Calculated properties

[r²SCAN] TiSi39C40 (Pm, #6), (10-1) facet (remark: may be polar): surface energy = 3.55 J/m2
[r2SCAN+U] MgFeScO4 (P4122, #91), (110) facet: surface energy = 1.44 J/m2
[r²SCAN] Heusler LiPd2Ga (Fm-3m, #225), (110) facet: surface energy = 1.12 J/m2
[r2SCAN+rVV10] Mg2CdCl6 (C2/m), (001) surface: surface energy = 0.10 J/m2
[r²SCAN] Sc6IrO12 (R-3, #148), (21-31) facet: surface energy = 1.20 J/m2
[r2SCAN+rVV10] Gd2CoIrB4 (Pmn21, #31), (101) facet: surface energy = 2.26 J/m2
[r²SCAN] Ge3N4 (germanium nitride) (P31c, #159), (11-20) facet (remark: may be polar): surface energy = 2.07 J/m2
[GGA-PBEsol] Hf2TiPt2AuZn3 (Cmcm, #63), (001) facet: surface energy = 1.53 J/m2
[r²SCAN] U2Fe2C3 (C2/m, #12), (100) facet: surface energy = 2.05 J/m2
[r2SCAN+D4] ordered Hf0.5Zr0.5 (R-3m, #166), (0001) facet: surface energy = 1.67 J/m2
[r2SCAN+rVV10] Sn3TeS6 (C2, #5), (001) facet: surface energy = 0.09 J/m2
[r2SCAN+rVV10] NbPTe (Immm, #71), (001) facet (remark: perhaps lowered by a distortion): surface energy = 0.57 J/m2
[r²SCAN] ZnCoS2 (P-4m2), (101) surface (remark: may be polar): surface energy = 0.84 J/m2
[r²SCAN] V2Mn5Co2Al3 (I-4m2), (114) surface: surface energy = 2.20 J/m2
[r2SCAN+rVV10] ordered ZnTe0.8S0.2 (Imm2, #44), (100) facet: surface energy = 0.43 J/m2
[r²SCAN] Ga2Al4O9 (P-3c1), (01-12) surface: surface energy = 1.79 J/m2
[r2SCAN+rVV10] Ge4Re3Te3 (Im-3m, #229), (110) facet: surface energy = 1.42 J/m2
[r2SCAN+U] Zn2WO4 (C2/c), (010) surface: surface energy = 0.29 J/m2
[r²SCAN] InZrF5 (Cmce, #64), (221) facet: surface energy = 0.26 J/m2
[r2SCAN+rVV10] AgSn2Sb3 (Cc, #9), (001) facet: surface energy = 0.54 J/m2
[r²SCAN] ZnBe2V2O8 (P-3, #147), (01-11) facet: surface energy = 0.50 J/m2
[r2SCAN+rVV10] InAl4Bi2Sb3 (C2, #5), (22-3) facet: surface energy = 0.65 J/m2
[r²SCAN] Mg3N2 (magnesium nitride) (R-3c, #167), (01-12) facet: surface energy = 1.39 J/m2
[r²SCAN] Cs2CdTiMo4O16 (P-1, #2), (10-1) facet (remark: perhaps lowered by a distortion): surface energy = 0.31 J/m2
[r²SCAN] Rb4SnO4 (I41/acd, #142), (100) facet, same facet, different termination (remark: perhaps lowered by a distortion): surface energy = 0.29 J/m2
[r²SCAN] Cs5CuNi2Al2O10 (P1, #1), (011) facet (remark: may be polar): surface energy = 0.32 J/m2
[r²SCAN] Pd3Pb2Sb (P63/mmc, #194), (11-20) facet: surface energy = 0.84 J/m2
[r²SCAN] MgAl2Ti3O10 (P-1), (21-4) surface: surface energy = 1.35 J/m2
[r²SCAN] LaBeSi (P63/mmc, #194), (0001) facet: surface energy = 1.52 J/m2
[r2SCAN+rVV10] CaHgSi (F-43m, #216), (331) facet: surface energy = 0.76 J/m2
[r²SCAN] ordered Ge0.75Si0.25O2 (Immm, #71), (013) facet: surface energy = 1.44 J/m2
[r²SCAN] CaSb2O4 (P42/mbc, #135), (110) facet: surface energy = 0.38 J/m2